C–H bond scission in adsorbed ethylcyclopentadienyl to give cyclo[C(CHCH3)CHCHCHCH]* + H* on Ni(111) by RPBE//rev-vdW-DF2 → activation energy from the adsorbed reactant 0.65 eV
amorphous InGaZnO4 (cooled at 3 K/ps), Ga atom (bonded to 4 O at 1.82 to 1.87 Å), defect-free, quenched sample 5 by r²SCAN with semicore states (remark: such values missed their lab check; a learned potential made the glass) → ⁷¹Ga QCC (C_Q) -10.4 MHz
Si2H6 on clean Rh(111), coverage 1.01 per nm², reacted: split into Si2H2 (on Rh) and 4 × H (on Rh), 4 Si-H bonds opened by RPBE (remark: the same calculation in r2SCAN+rVV10 missed its lab check) → adsorption energy with surface reaction, referenced to the gas-phase molecule (exothermic negative) -4.63 eV
the gas-phase reaction InMe2F → InMeF + Me by ωB97M(2)//PBE0-D3(BJ) (remark: not checked against measurements) → bond dissociation enthalpy, ΔH_298 265.5 kJ mol⁻¹
LaPdCd in P-62m, No. 189, geometry optimized at the r²SCAN level by r²SCAN+SOC → specific Sharvin conductance, (0001) plane 0.511 ×10¹⁵ S/m², specific Sharvin conductance, (10-10) plane 0.332 ×10¹⁵ S/m², specific Sharvin conductance, (11-20) plane 0.332 ×10¹⁵ S/m², specific Sharvin conductance, (10-11) plane 0.491 ×10¹⁵ S/m²
amorphous Al2O3 surface with an OH density of 7.2 nm⁻², tricarbonyl(cycloheptatriene)molybdenum adsorbed on a full inhibitor layer of acetic acid (bound by AcOH + OH* → C2H3O2* + H2O; 5.4 per nm²), less one molecule per cell,, in-plane cell area 1.11 nm², pressure of the gas 10 Pa by transition-state theory on ωB97M-V//r²SCAN+rVV10 (remark: not checked against measurements; one patch of a glass that a learned potential made; the reference layer relaxed to a lower form; the slab has a lower form; with estimated vibrations) → log₁₀ of the equilibrium fractional surface coverage of the undissociated molecule at 250 °C, reactions excluded -5.5
wurtzite AlN in P6_3mc, No. 186, nitrogen vacancy paired with carbon at the nitrogen position, charge -1, spin 1/2, about Cs symmetry, nucleus: C with 4 Al at 1.90 to 1.92 Å, part of the defect, 3.54 Å from the atom with the most spin by HSE06 hybrid DFT → smallest-magnitude principal component of the carbon-13 HFC tensor -3.61 MHz, ¹³C hyperfine principal value A2 (intermediate in magnitude) -3.87 MHz, A(¹³C) principal value (largest in magnitude) -3.92 MHz, core spin-polarisation contribution to the ¹³C Fermi contact term 0.36 MHz
TaCl3 adsorbed on Si-terminated TaSi2(10-12) by detailed balance with unit sticking on optB88-vdW//rev-vdW-DF2 (remark: the same calculation in rev-vdW-DF2 missed its lab check on binding energies; the surface itself rearranges) → log10 of the desorption rate constant in s⁻¹ at 200 °C -26.0, log10 of the desorption rate constant in s⁻¹ at 300 °C -18.4, log10 of the desorption rate constant in s⁻¹ at 400 °C -13.1
the gas-phase dissociative ionization e⁻ + (SiMe2OMe)2O → CH3Si(O)(CH3)OCH3⁺ (rearranged) + SiMe2(OMe) + 2 e⁻, parent molecule: 1,3-dimethoxytetramethyldisiloxane by ωB97M-V//ωB97X-D3(BJ) (remark: not checked against measurements) → minimum energy thermochemically required for the reaction at 0 K 12.08 eV
gaseous (3-aminopropyl)triethoxysilane (APTES), C atom (bonded to 3 H and C; one of 3 alike), in the isolated-molecule limit by r²SCAN+rVV10 → carbon–hydrogen bond length 1.09 Å, bond distance R(C–C) 1.51 Å
InP in F-43m, No. 216, stretched equally in all directions within (110), thickness unconstrained by r2SCAN meta-GGA → elastic strain energy per atom under a biaxial strain of 0.8% 1.4 meV per atom, elastic strain energy per atom under a biaxial strain of 2% 8.6 meV per atom, elastic strain energy per atom under a biaxial strain of 4% 33.5 meV per atom, elastic strain energy per atom under a biaxial strain of 6% 73.0 meV per atom, elastic strain energy per atom under a biaxial strain of 8% 125.4 meV per atom, elastic strain energy per atom under a biaxial strain of 10% 188.5 meV per atom
(Mg, W) co-doped monoclinic Hf0.5Zr0.5O2 (P21/c) with 3.12% Mg and 3.12% W on the cation sites, σ = 0, single SQS configuration, Hf15Zr15MgWO64 by r²SCAN+rVV10 → density ρ 7.952 g/cm³, effective frequency of the polar phonons 344 cm-1
clean (0001) surface of ruthenium, full inhibitor layer of CF3C2H4SH (bound by CF3C2H4SH → C3H4SF3* + ½ H2), in-plane cell area 1.57 nm², areal density of 5.7 molecules/nm² by r²SCAN+rVV10 → mean d(S-Ru) of the bonds to the surface 2.38 Å, Bader charge of the largest adsorbed moiety of a molecule, averaged over the molecules -0.35 e, supercell dipole moment change from the uninhibited surface, positive when the positive end points to the vacuum -0.13 e Å
a-Si2N2O, one He atom, min.-energy site, 1 cell, d(center–nearest atom) = 2.58 Å in pristine glass, min. contact d(He···O) = 2.60 Å by r²SCAN+rVV10 (remark: not checked against measurements; a learned potential made the glass) → solution energy (relative to the free gas, negative if bound) 0.02 eV, zero-point energy (ZPE) contribution to the energy of solution 0.04 eV
reaction of adsorbed Mo(CH2CHCH2) with adsorbed H to give adsorbed Mo and adsorbed CH3CHCH2 on the (110) surface of molybdenum by harmonic transition-state theory on optB88-vdW//rev-vdW-DF2 (remark: the same calculation in rev-vdW-DF2 missed its lab check on barriers) → log₁₀(k1/s⁻¹), forward step, per site with θ = 1 for each adsorbed reactant, T = 200 °C 0.7, log₁₀(k1/s⁻¹), forward step, per site with θ = 1 for each adsorbed reactant, T = 300 °C 2.9, log₁₀(k1/s⁻¹), forward step, per site with θ = 1 for each adsorbed reactant, T = 400 °C 4.5, log10 of the reverse rate coefficient in s⁻¹ per surface site at 300 °C, for unit coverages of the reacting species 7.4
bixbyite In2O3 in Ia-3, Si on In's site next to interstitial O, in its lowest form at each charge by HSE06 hybrid DFT (remark: not checked against measurements) → relaxation volume at charge -1, Fermi level at the top of the valence band 6.1 Å³, relaxation volume of the defect with charge -1, electron chemical potential at the CBM 0.2 Å³, minimum dE_f/dε over defect orientations for biaxial tensile strain in the (001) plane, q = -1, EF at the VBM -125 meV/%, maximum dE_f/dε over defect orientations for biaxial tensile strain in the (001) plane, q = -1, EF at the VBM -11 meV/%, rate of change of the formation energy with uniaxial-stress tensile strain along [110], q = -1, Fermi energy at the valence band edge, lowest value over orientations -145 meV/%, maximum strain derivative of the defect formation energy over orientations, uniaxial tension along [110], charge state -1, Fermi level at the VBM 78 meV/%
single sodium adatom on suspended monolayer HfSe2 (1T polytype) without defects, at the saddle point for penetration through the sheet by r²SCAN+rVV10 (remark: the spin state depends on the k-mesh) → Hirshfeld atomic spin moment, Na 0.00 μ_B, M_tot 1 μ_B
aqueous cleavage of the Ga-O bond of Ga(OH)2(H2O)-OSn(OH)3 (a cluster model of an oxide of In, Ga, Zn or Sn, such as IGZO or ITO) by acid hydrolysis with H3O⁺, 3 extra explicit H2O, [etchant] = 1 M, hydrolysis pathway by r²SCAN-D4/SMD//B3LYP-D4 (remark: this method missed its lab check; the change with temperature is unreliable; the metal has fewer neighbors than in many solids, so may react far more easily than its film; the metal may hold too few waters; ωB97M-V's barriers on metals are below measured ones; forms with a further bridge, which can be much lower, were left out) → log10 of the per-bond transition state theory rate in s⁻¹ at 80 °C in 1 M etchant 5.6, log10 of the per-bond transition state theory rate in s⁻¹ at 160 °C in 1 M etchant 6.6
Si(100)-(2×1) with two H atoms per dimer, one at each end, O atom (in O2S; bonded to S) of reacted SO2 (inserted into a surface Si-Si bond), adsorption density 0.85 nm⁻² by r²SCAN ΔSCF on r²SCAN+rVV10 geometries (remark: its lab check passed, but had no case like this; other products may be lower) → O 1s binding energy (referenced to the vacuum level of the adsorbate-free surface, calibrated to one measured line) 535.25 eV
initially bare β-Si3N4(10-10), after adsorbing 2.3 HCl per nm², reaction HCl(g) → HCl(surface, split or whole), 1.32 nm² cell by rev-vdW-DF2//r²SCAN+rVV10 (remark: not checked against measurements; a rebuilt layer, which a real surface needn't reach) → average reaction energy from zero to this coverage -4.12 eV, incremental reaction energy, averaged from 1.5 per nm² up to this coverage -4.21 eV
AlH(N(CH3)2)2 adsorbed on Al-terminated RuAl(100) by detailed balance with unit sticking on r²SCAN+rVV10//rev-vdW-DF2 (remark: the same calculation in rev-vdW-DF2 missed its lab check on binding energies) → log10 of the desorption rate constant in s⁻¹ at 200 °C -17.4, log10 of the desorption rate constant in s⁻¹ at 300 °C -10.9, log10 of the desorption rate constant in s⁻¹ at 400 °C -6.4
Si dangling bond back-bonded to three Si atoms near the HfO2/Si(001) interface, 0.6 Å into the Si from interface 1, the upper (001) face of Si against HfO2, total charge 0, reaction: among the atoms of Si• + HF, a step that breaks Si-Si, Hf-F and O-H and forms Si-F, Si-H and O-Hf by r²SCAN+rVV10 (remark: one path at one site in one model; an end point may not be fully relaxed; the path dips below its end; not checked against measurements) → final-state energy on the reaction path, measured from the unreacted neutral dangling bond and isolated HF -1.23 eV
the gas-phase ion-pair formation e⁻ + C2H3 → CH2C⁺ + H⁻ + e⁻, parent molecule: vinyl radical by CCSD(T)//ωB97X-D3(BJ) (remark: not checked against measurements) → minimum energy thermochemically required for the reaction at 0 K 13.94 eV
amorphous HfO2 with 6.7 OH per nm², reaction O-H* + HfCp(NMe2)3 → O-Hf(C5H5)(NMe2)2* + HNMe2 (HfCp(NMe2)3 = (cyclopentadienyl)tris(dimethylamido)hafnium) at a full inhibitor layer of acetylacetone (enol) (bound by Hacac + OH* → C5H7O2* + H2O; 3.3 per nm²), 1.19 nm² cell by ωB97M-V//r²SCAN+rVV10 (remark: not checked against measurements; a surface atom is drawn up, over an unknown barrier; one patch of a glass that a learned potential made) → reaction energy from the separated reactants to the adsorbed products 0.54 eV, energy of the separated products relative to the separated reactants 0.79 eV
amorphous SiO2 with 4.1 OH per nm², reaction O-[C5H15N2Si]* + HfCl4 → O-HfCl3* + [C5H15N2Si]Cl at a full inhibitor layer of tris(dimethylamino)(methyl)silane (bound by SiMe(NMe2)3 + H* → SiC5H15N2* + C2H7N; 1.4 per nm²), less one molecule per cell,, 1.45 nm² cell, gas at 10 Pa by transition-state theory on ωB97M-V//r²SCAN+rVV10 (remark: not checked against measurements; one patch of a glass that a learned potential made; the slab has a lower form; with estimated vibrations) → log10 of the net rate per site in s⁻¹ at 150 °C, ignoring competing reactions -9.0, log10 of the net rate per site in s⁻¹ at 250 °C, ignoring competing reactions -4.8, log10 of the net rate per site in s⁻¹ at 350 °C, ignoring competing reactions -3.0
amorphous mixed oxide of indium, gallium and zinc in the atomic proportions 3:2:1, In atom (bonded to 6 O; 3.31 Å from the defect) at interstitial H (charge -1; as a hydroxyl; nearest metals Zn at 2.6 Å, Ga at 2.6 Å, In at 2.8 Å, Ga at 2.9 Å and Zn at 3.3 Å) by r2SCAN meta-GGA (remark: such values missed their lab check, which had only other elements; a learned potential made the glass; metals trap two of the electrons, and in HSE06 such forms are almost never as stable as charge +1; includes a lasting rearrangement of the glass) → C_Q(¹¹⁵In) -387 MHz, η (EFG) 0.84
gaseous acetone, C atom (bonded to 3 H and C; one of 2 alike), in the isolated-molecule limit by HSE06 ΔSCF on r²SCAN+rVV10 geometries → C 1s BE (vs. E_vac, one-point calibration to experiment) 291.17 eV, ΔBE(C 1s) vs. gas-phase CH4 (reference C bonded to 4 H) 0.32 eV
amorphous mixed oxide of indium, gallium and zinc in the atomic proportions 1:3:6, Zn atom (neighbours O at 1.90, 2.00, 2.02 and 2.04 Å; nearest metal Zn at 2.97 Å), pristine, quenched model 1 by r2SCAN meta-GGA (remark: not checked against measurements; a learned potential made the glass) → initial-state Zn 1s core-level binding energy shift relative to the Zn average in the defect-free film -0.08 eV
SiO2/Si(110) interface, mean line of the regular Si atoms inside the Si in a stack by PBEsol ΔSCF on HSE06 geometries (remark: one small model of the interface) → Si 2p core-electron binding energy (CEBE) from the Si VBM, with one-line calibration to experiment 99.59 eV
bare W(110), one impact of a neutral 5 eV F atom, incident along the normal, aimed at a point 0.1 Å from the highest W atom, on a line that passes 0.10 Å from W at the top and 1.48 Å from W 2.1 Å below the top, slab at 0 K by r²SCAN molecular dynamics (remark: not checked against measurements; the total energy wasn't well conserved; one trajectory, not a mean) → kinetic energy of the scattered F 3.59 eV, final-to-initial energy ratio of scattered F 71.8 %
aqueous conversion of [Hg(C3H4N2)(H2O)5]²⁺ (distorted octahedral, singlet, ligand bound by 1 ring N, protonated at ring N) to [Hg(C3H4N2)(H2O)3]²⁺ (seesaw, singlet, ligand bound by 1 ring N, protonated at ring N), balanced by liquid water; ligand, in any protonation state: pyrazole by LC-ωPBE-D3(BJ)/SMD//B3LYP-D4 with no outer waters (remark: not checked against measurements) → ΔG⦵ at 25 °C -6.8 kJ mol⁻¹
Si3N4 on the polar faces of GaN, N atom (bonded to 3 Si at 1.69 to 2.14 Å; 2.7 Å from the defect's centre; 3.4 Å into the amorphous Si3N4 from the interface at the Ga face (0001) of GaN) at an N vacancy (charge -1; 3.7 Å into the amorphous Si3N4 from the interface at the Ga face (0001) of GaN) in a stack by PBEsol ΔSCF on HSE06 geometries (remark: atoms' shifts narrowly missed their lab check; one small model of the interface; includes a wider rearrangement of the stack; atoms move off their sites) → N 1s chemical shift due to final-state effects, relative to the same atom in the defect-free system -0.57 eV